Within DFT-r2SCAN, a silicon antisite on the nitrogen site complexed with a vacancy on the nitrogen sublattice in β-Si3N4 (on the N site with 3 Si neighbours at a mean 1.73 Å and the N site with 3 Si neighbours at a mean 1.74 Å, net spin 0 μB at charge +2 and 1 μB at charge +1, in a metastable form at charge +2) (remark: such energies were too low in their lab check) is found to have a vertical emission energy if radiative (electron capture at charge +2) of 3.09 eV and a vertical photoionization energy (hole release from charge +2) of 1.89 eV.
Within DFT-r2SCAN, a Zn atom (bonded to 4 O; to 5 O without the defect; 2.25 Å from the defect) at an O vacancy holding one H (charge +1; as H on metal; the missing O was bonded to 2 In and 2 Zn; nearest metals In at 2.0 Å, Zn at 2.2 Å, In at 2.3 Å, Zn at 2.6 Å and In at 3.4 Å) in non-crystalline In–Ga–Zn oxide with [In]:[Ga]:[Zn] = 4:2:3 (remark: not checked against measurements; a learned potential made the glass; without the cell's charged background, about 0.2 eV higher per unit of positive charge; with the core hole its sign may differ) is found to have an initial-state Zn 1s binding-energy shift (relative to its element's mean in the defect-free film) of 0.27 eV and an initial-state Zn 1s binding-energy shift (relative to the same atom without the defect) of 0.49 eV.
Within DFT-HSE06, an aluminum–oxygen divacancy in theta-Al2O3 (charge +1, spin 1, on the Al site with 4 O at a mean 1.77 Å and the O site with 3 Al at a mean 1.83 Å, about C1 symmetry, nucleus: O with 2 Al at 1.89 to 1.90 Å, with the most spin) is found to have a net p spin on the atom (in its PAW sphere) of 0.714 electrons.
Strontium at the titanium position in rutile (TiO2) was studied in r2SCAN with HSE06 band edges + a polaron self-interaction correction (remark: a charge may not be stable; such peaks were too low in GaN), where its emission peak if radiative (electron capture at charge -1) equals 2.09 eV.
Within harmonic transition-state theory on optB88-vdW//rev-vdW-DF2, the reaction MoOF* → MoF* + O* on Mo(321) (remark: the same calculation in rev-vdW-DF2 missed its lab check on barriers) is found to have a log10 of the forward rate constant in s⁻¹ (200 °C) of 7.6, a log10 of the forward rate constant in s⁻¹ (300 °C) of 8.7, a log10 of the forward rate constant in s⁻¹ (400 °C) of 9.4 and a log10 of the backward rate constant in s⁻¹ (300 °C, per site at unit coverages) of 7.1.
An In atom (bonded to 5 O at 2.08 to 2.20 Å) in In-Ga-O in the amorphous phase (In:Ga at. ratio 1:5) (defect-free, quenched sample 1) was studied in HSE06 on r2SCAN geometries (remark: such values missed their lab check, which had only other elements; a learned potential made the glass), where its quadrupole coupling C_Q of ¹¹⁵In equals 339 MHz.
Within transition-state theory on HSE06-D3(BJ)//r2SCAN+rVV10, the reaction O-H* + SiMe3(NHSiMe3) → O-SiMe3* + SiMe3(NH2) (SiMe3(NHSiMe3) = hexamethyldisilazane) on amorphous SiO2 with 4.1 OH per nm² (1.45 nm² cell, gas at 10 Pa) (remark: r2SCAN+rVV10 missed its lab check on sticking probabilities; one patch of a glass that a learned potential made; the reference surface relaxed to a lower form; the slab has a lower form) is found to have a Arrhenius activation energy of the reaction from the adsorbed state (250 °C) of 0.69 eV, a log10 of the rate constant of the reaction from the adsorbed state in s⁻¹ (250 °C) of 4.8, a log10 of the reverse rate constant in s⁻¹ (250 °C) of 3.0 and a log10 of the reaction probability per collision (250 °C) of -2.6.
HfCp(NMe2)3 adsorbed on AlN(0001), with NH2 on three in four of the top Al atoms and NH3 on the rest (coverage 1.00 per nm², intact) was studied in rev-vdW-DF2//r2SCAN+rVV10 (remark: not checked against measurements; the slab has an unscreened polarization field), where its adsorption energy (negative if bound) equals -0.67 eV.
Within BEEF-vdW on rev-vdW-DF2 geometries, an ordered monolayer of the carboxylic acid C13H10O2 (R-COOH → RCOO* + H*, R = biphenyl-4-yl, H* on a surface anion) on bare monoclinic WO3(001) (remark: not checked against measurements; a small difference, which magnifies errors; at one density or more, protons moved, so the layer isn't quite the equation's product) is found to have a reaction energy per added molecule (on going from 1.84 to 3.69 per nm², negative if favourable) of -1.4 eV.
the gas-phase dissociation SnH2(OMe)2⁻ → SnH(OMe)2 + H⁻ was studied in ωB97M-V//ωB97X-D3(BJ) (remark: not checked against measurements), where its dissociation energy at 0 K equals 2.71 eV.
gaseous GaMe2(StBu) (name: (tert-butanethiolato)dimethylgallium) was studied in PBE0-D3(BJ)//ωB97X-D3(BJ) (remark: not checked against measurements), where its vertical ionization energy equals 8.49 eV, its adiabatic ionization energy equals 7.95 eV, its adiabatic electron affinity equals 0.20 eV and its anion vertical detachment energy equals 1.24 eV.
H2O adsorbed on the clean C54 TiSi2(001) surface (coverage 0.64 per nm², intact) was studied in r2SCAN+rVV10 (remark: the thin slab distorts; the surface is metastable, as it has a lower form), where its net Bader charge on the adsorbate equals 0.00 e and its work function change on adsorption equals -0.30 eV.
Within scalar-relativistic r2SCAN, the isolated neutral P–Zr diatomic system (lowest electronic state found) is found to have a highest occupied orbital energy (0.5 Å apart) of -4.19 eV, a highest occupied orbital energy (0.6 Å apart) of -3.81 eV, a highest occupied orbital energy (0.7 Å apart) of -4.03 eV, a highest occupied orbital energy (0.8 Å apart) of -4.73 eV, a highest occupied orbital energy (0.9 Å apart) of -3.59 eV and a highest occupied orbital energy (1 Å apart) of -3.47 eV.
gaseous MoCl5(NH2) (name: amidopentachloromolybdenum) was studied in ωB97M-V without VV10//ωB97X-D3(BJ) (remark: not checked against measurements), where its mean static electronic polarizability equals 20.8 Å³.
The reaction In* + ZrCl4(g) → [1 Zr in In's place, with 1 Cl adsorbed]* + InCl3(g) at a top In atom (originally bonded to 5 O) on clean In2O3(111) slab with the bixbyite structure (1.78 nm² cell) was studied in rev-vdW-DF2//r2SCAN+rVV10 (remark: not checked against measurements), where its reaction energy of the conversion equals -1.92 eV.
Within transition-state theory on HSE06-D3(BJ)//r2SCAN+rVV10 with a ωB97M-V cluster correction, the reaction GeCl2(g) + Cl* → GeCl3* (insertion in a surface bond) at a surface Ge atom next to Si on Cl-covered Si(001)-2×1 (2.36 nm² cell) (remark: not checked against measurements) is found to have a log10 of the rate constant of crossing the barrier in s⁻¹ (from the adsorbed state, 800 °C) of 7.6 and a log10 of the rate constant of crossing the barrier in s⁻¹ (from the adsorbed state, 1000 °C) of 8.2.